Computed values

Crystal  System  Theory  Remark  Local s spin magnetization inside the PAW sphere [electrons]  Atomic p spin population (PAW sphere) [electrons]  d component of the site-projected spin magnetisation (PAW sphere) [electrons]
InGaZnO4 (amorphous, low density, 5.24 g/cm³)  Ga atom (neighbours O at 1.85, 1.86, 1.86 and 1.94 Å; nearest metal Ga at 3.03 Å; 6.12 Å from the defect) at an O vacancy holding one H (charge 0; as H on metal; the missing O was bonded to 2 Ga and 1 Zn; nearest metals Ga at 1.7 Å, Ga at 1.8 Å, Zn at 3.1 Å, Zn at 3.4 Å and In at 3.8 Å)  HSE06 on r2SCAN geometries  a learned potential made the glass; this form is never the stable one in HSE06  0.002  0.003  0.001